Simulation summary

Q: What does HSE06 give for Na2USe3 [C2/m]?
A: The theoretical band gap is 2.20 eV.